Crystal, Symmetry, Method, Remark, E_f [eV per atom]
Sn3Bi6SbAs2, C2/m, PET-MAD-S 1.6 (machine-learned potential), -, 0.13
Pt1 S3 Se1 Ta1, "P3m1, #156", DFT (r2SCAN), doubtful: it includes the strain energy of another functional's geometry, -0.75
intermetallic Ga3Cd2, "R-3m, #166", MACE-MPA-0 (machine-learned potential), -, 0.05
Co3Ir4, I4/mmm, MACE-MPA-0 (machine-learned potential), -, 0.05
TiTe (titanium telluride), "Cmcm, #63", DFT (r2SCAN), doubtful: it includes the strain energy of another functional's geometry, -0.67
intermetallic Hf2RuPt, "Pmmm, #47", OFR2, doubtful: it includes the strain energy of another functional's geometry, -0.83
C2 N1 Zr6, "P-31m, #162", SevenNet-0 (machine-learned potential), -, -0.88
As1 La2 Se1, "C2/c, #15", r²SCAN+SOC, doubtful: it includes the strain energy of another functional's geometry, -2.11
intermetallic Ru8Ga, "I4/mmm, #139", AM05, doubtful: it includes the strain energy of another functional's geometry, 0.03
Sc4SnTe3, Pm-3m, DFT-PBEsol, -, -1.06
NiRuF6, P312, DFT (LDA), doubtful: it includes the strain energy of another functional's geometry, -1.95
intermetallic Pt2AgCu4, "R3m, #160", DFT-PBEsol, -, -0.04